* NbMn2Fe in P4/mmm, no. 123, using the NbRu2Fe cell parameters: MS1 DOS near E_F (about ±0.2 eV) 1.075 states/eV per atom, average Fermi velocity 2.874 10⁵ m/s, spin polarization near the Fermi level -56.63 %, maximum spin magnetic moment on a single atom 2.790 μ_B
* Ag in Fm-3m, no. 225, +1.5% (110) biaxial strain: HSE06 DOS near E_F (about ±0.2 eV) 0.239 states/eV per atom, average Fermi velocity 16.04 10⁵ m/s, strain energy 1.718 meV per atom, ⟨σ_∥⟩ (tension positive) 1.582 GPa
* HfNi7 in P-6m2, no. 187: vdW-DF2 DOS near E_F (about ±0.2 eV) 1.672 states/eV per atom, spin polarization near the Fermi level -23.29 %, maximum spin magnetic moment on a single atom 0.144 μ_B
* SrZn4Sn in F-43m: PBEsol DOS near E_F (about ±0.2 eV) 0.452 states/eV per atom
* ordered MgGeSe1.5Te1.5 in Cm, no. 8, -2% (001) biaxial strain: r²SCAN+rVV10 DOS near E_F (about ±0.2 eV) 0.118 states/eV per atom, strain energy 4.160 meV per atom, ⟨σ_∥⟩ (tension positive) -1.290 GPa
* ZrSnSSe3 in Cm, no. 8, +1.6% biaxial strain in (100), no Poisson relaxation: rev-vdW-DF2 DOS near E_F (about ±0.2 eV) 0.299 states/eV per atom, strain energy 4.818 meV per atom, ⟨σ_∥⟩ (tension positive) 1.724 GPa
* NbW8 in I4/mmm, no. 139, -1.5% (001) biaxial strain: PBEsol DOS near E_F (about ±0.2 eV) 0.401 states/eV per atom, strain energy 13.48 meV per atom, ⟨σ_∥⟩ (tension positive) -8.975 GPa
* Zr4N3 in Cmmm, no. 65, -1.2% (001) biaxial strain: PBEsol DOS near E_F (about ±0.2 eV) 0.375 states/eV per atom, strain energy 5.305 meV per atom, ⟨σ_∥⟩ (tension positive) -5.134 GPa